| Formula | Symmetry | Case | Functional | Density of states within about 0.2 eV of the Fermi energy [states/eV per atom] |
|---|---|---|---|---|
| LuBiO2 | R-3m | -1.5% uniaxial strain along [0001] | rMS-RPBEl | 0.122 |
| Ba2PtO2F2 | I4/mmm | - | optB88-vdW | 0.460 |